First-principles data

| Crystal | Symmetry | Case | Theory | Remark | Result |
|---|---|---|---|---|---|
| Ga₂In₂P₃Sb | Cm | - | GGA-PBE | - | V/N 26 Å³ per atom |
| SeSn₃Te₂ | P3̄m1 | -1.2% biaxial strain in the (0001) plane | PET-OMAD-S (machine-learned potential) | - | lowest zone-centre optic mode frequency (negative when imaginary) 29.72 cm-1 |
| Fe₂Mn₂Ni₃Pd | Pmmm | - | MACE-MPA-0 (machine-learned potential) | - | formation energy 0.0 eV/atom |
| CSiSnTa | P3m1 | - | PET-MAD-S 1.6 (machine-learned potential) | without LO-TO splitting | highest Γ-point phonon frequency 920 cm-1 |